DFT results

At the r2SCAN meta-GGA level, trivalent Si center back-bonded to two Si atoms and one O atom near the Si(001)/HfSiO$_4$ interface (0.7 Å into the Si from interface 1, the upper (001) face of Si against HfSiO4, total charge -1, reaction: Si-H + H in a bond of the channel → bare Si + H2) (remark: one path at one site in one model; the bonds that change differ from those named; the H2 is bound to the site; the reactants have a lower arrangement; the same calculation in HSE06 missed its lab check) shows an energy of the initial state relative to the neutral dangling bond alone, H2 in the gas and an electron at the conduction edge of Si of -0.34 eV.